Nb2PdPt3 (space group Pmm2) | DFT (r2SCAN) | average Bader volume of Nb: 12.6 Å^3 | average Bader volume of Pd: 15.7 Å^3 | average Bader volume of Pt: 17.9 Å^3
Ta2PtCu (space group Pmm2) | DFT (r2SCAN) | average Bader volume of Ta: 15.4 Å^3 | average Bader volume of Pt: 19.6 Å^3 | average Bader volume of Cu: 12.8 Å^3
Ni8Si2As (space group Immm) | DFT (r2SCAN) | bare plasma frequency ωpl: 3.40 eV | rms Fermi velocity ⟨v_F²⟩^(1/2): 3.24 ×10⁵ m/s | ρλ: 15.1 ×10⁻¹⁶ Ω m² | lowest plasma frequency ωp: 2.68 eV | largest principal plasma frequency: 3.87 eV | resistivity–mean free path product along the best axis: 11.1 ×10⁻¹⁶ Ω m²
V3IBr7 (space group Cm) | hybrid DFT (HSE06) | calculated band gap: 1.21 eV
CuFeO (space group P4/nmm) | DFT (r2SCAN) | average Bader volume of Cu: 11.8 Å^3 | average Bader volume of Fe: 9.1 Å^3 | average Bader volume of O: 10.0 Å^3
C5H18B9N (space group P-1) | r²SCAN+rVV10 | electron effective mass along a: 2.1 mₑ | conduction-band effective mass at 15° from the normal to the (001) plane: 27 mₑ | electron effective mass at 15° from the normal to the ac plane: 36 mₑ
Sc2Zn2Al (space group Immm) | DFT (r2SCAN) | bare plasma frequency ωpl: 4.19 eV | rms Fermi velocity ⟨v_F²⟩^(1/2): 3.81 ×10⁵ m/s | ρλ: 11.8 ×10⁻¹⁶ Ω m² | lowest plasma frequency ωp: 3.25 eV | largest principal plasma frequency: 4.85 eV | resistivity–mean free path product along the best axis: 9.24 ×10⁻¹⁶ Ω m²
BaCaAuSb (space group F-43m) | r²SCAN+rVV10 | heat of formation: -1.00 eV per atom